DFT results

cubic SrTiO$_{3}$ in Pm$\bar{3}$m, C substituting for O, 1 in 24 / BEEF-vdW (remark: doubtful: it includes the strain energy of another functional's geometry) / substitution energy E$_{sub}$: 8.3 eV
Mg$_{3}$N$_{2}$(10$\bar{1}$0) slab in P6$_{3}$/mmc, 6.0 Å film / HSE12 / ionisation energy: 4.1 eV
Mn3C2 in R-3c, (0001) surface, 8.8 Å film / MS0 / calculated band gap: 0.0 eV
LaSe2 in P21/c, Bi substituting for Se (next to 1 Se), 1 in 16 / SevenNet-0 (machine-learned potential) (remark: doubtful) / substitution energy E$_{sub}$: 1.2 eV